Computed values

Formula  Symmetry  Theory  Difference between the lowest direct and fundamental band gaps (E_dir − Eg) in DD-r2SCANH [eV]
wurtzite-stannite copper zinc germanium sulfide  -  DD-r²SCANH with spin-orbit coupling  0.00
MgSnO3  R3c  DD-r²SCANH with spin-orbit coupling  0.11